A surface Ga atom (bonded to 3 As, and to C of the adsorbate; 0.3 Å below the adsorbate-free surface's top heavy atom) beside intact adsorbed Pt(MeCp)Me3 on GaAs(110) (clean surface) (coverage 0.74 per nm²) was studied in PBEsol ΔSCF on r²SCAN+rVV10 geometries (remark: its lab check passed, but had no case like this; partly dissociated, with a bond stretched by over 18%; its calibration, in a metal, may not carry over), where its binding energy E_b of the gallium 2p3/2 level with respect to the vacuum level of the surface without adsorbates (calibrated to one measured line) equals 1121.42 eV.
A Ga atom (bonded to Si of the surface) of reacted GaCl3 (split into Ga (on Si) and 3 × Cl (on Ti)) on clean C54-TiSi₂(001) (coverage 0.64 per nm²) was studied in PBEsol ΔSCF on r²SCAN+rVV10 geometries (remark: its lab check passed, but had no case like this; the thin slab distorts; the surface is metastable, as it has a lower form; its calibration, in a metal, may not carry over; other products may be lower), where its E_B(Ga 2p3/2) (E_F = 0, calibrated to one experimental line) equals 1117.15 eV.
Within PBEsol ΔSCF on r²SCAN+rVV10 geometries, a surface Ga atom (bonded to 3 N, and to C of the adsorbate; 0.1 Å above the adsorbate-free surface's top heavy atom; one of 2 alike) beside reacted AlEt3 (split into C2H5Al (on Ga and N) and 2 × C2H5 (on Ga)) on GaN(101̄0) (clean surface) (coverage 1.01 per nm²) (remark: its lab check passed, but had no case like this; its calibration, in a metal, may not carry over; other products may be lower) is found to have a binding energy E_b of the gallium 2p3/2 level with respect to the vacuum level of the surface without adsorbates (calibrated to one measured line) of 1121.46 eV.
A surface Ga atom (bonded to 3 O, and to N of the adsorbate; 1.5 Å below the adsorbate-free surface's top heavy atom) beside the adsorbed product of the step O-SnMe(NMe2)2* + H2O → O-SnMe(NMe2)(OH)* + HNMe2 (earlier: SnMe(NMe2)3 binds at O-H and loses NMe2 as HNMe2) on InGaZnO₄ (amorphous, 6.9 surface OH per nm²) (coverage 0.86 per nm²) was studied in PBEsol ΔSCF on r²SCAN+rVV10 geometries (remark: its lab check passed, but had no case like this; one small patch, and a learned potential made the glass; the surface is metastable, as it has a lower form; its calibration, in a metal, may not carry over; the product may have lower forms), where its binding energy E_b of the gallium 2p3/2 level with respect to the vacuum level of the surface without adsorbates (calibrated to one measured line) equals 1122.03 eV.